crystal; case; theory; remark; result
O_Si in NiSi2(111) (Si termination, depth 4.6 Å); off-site relaxation of O; rev-vdW-DF2; this method missed its lab check on pure metals; reaction energy for substituting O for Si, consuming H2O(g) and releasing H2(g) and Si(s) 1.54 eV
Br in place of one Rh atom 4.3 Å below the Rh(111) surface; -; BEEF-vdW on rescaled rev-vdW-DF2 geometries; the same calculation in rev-vdW-DF2 missed its lab check on pure metals; Br-for-Rh substitutional energy with μ(Br) = E(HBr, gas) − ½E(H2, gas) and μ(Rh) = E(solid Rh) per atom 3.22 eV
Pd(111) with one Pd atom 2.3 Å below the surface replaced by Ru; -; RPBE on rescaled rev-vdW-DF2 geometries; "the same calculation in rev-vdW-DF2 missed its lab check on pure metals; magnetic, but relaxed without spin"; "substitutional formation energy E_form (Ru supplied by solid ruthenium, Pd removed to solid palladium) 0.50 eV; ΔE_seg (this site minus the equivalent site at 4.5 Å depth) -0.05 eV"
one phosphorus atom incorporated in MnP-type RhSi at the rhodium lattice site 3.3 Å below the (011) surface terminated by silicon; b < a < c setting; BEEF-vdW on rescaled rev-vdW-DF2 geometries; "the same calculation in rev-vdW-DF2 missed its lab check on pure metals; a whole plane shifted sideways, so it may depend on the slab's size"; ΔE_sub (P from PH3(g) − 3/2 H2(g), Rh to Rh(s)) 2.76 eV
Hf-doped stepped Mo(321) (one substitutional dopant in the top plane); -; RPBE on rescaled rev-vdW-DF2 geometries; the same calculation in rev-vdW-DF2 missed its lab check on pure metals; "substitutional formation energy E_form (Hf supplied by solid hafnium, Mo removed to solid molybdenum) -0.85 eV; ΔE_seg (this site minus the equivalent site at 4.0 Å depth) -0.48 eV"
substitutional As on the Si site 0.5 Å below the Si/Ti-terminated C54-TiSi2(131) surface; shortest axis a, longest axis c; BEEF-vdW on rescaled rev-vdW-DF2 geometries; the same calculation in rev-vdW-DF2 missed its lab check on pure metals; "ΔE_sub (As from AsH3(g) − 3/2 H2(g), Si to Si(s)) -1.02 eV; ΔE_seg (this site minus the equivalent site at 4.6 Å depth) -0.39 eV"
Zn in place of one Si atom 0.6 Å below the Si-terminated hexagonal MoSi2(10-11) surface; -; r2SCAN+rVV10 on rescaled rev-vdW-DF2 geometries; the same calculation in rev-vdW-DF2 missed its lab check on pure metals; "substitutional formation energy E_form (Zn supplied by solid zinc, Si removed to solid silicon) 0.46 eV; ΔE_seg (this site minus the equivalent site at 4.5 Å depth) -0.45 eV"
substitutional Ag at the Al site 4.2 Å below the Al/Ni-terminated NiAl(110) surface; -; rev-vdW-DF2; this method missed its lab check on pure metals; substitutional formation energy E_form (Ag supplied by solid silver, Al removed to solid aluminum) 1.64 eV